First-principles data

Compound; Symmetry; Functional; Volume [Å³/atom]
IrNbPb; F-43m, cubic; DFT-r2SCAN; 20.7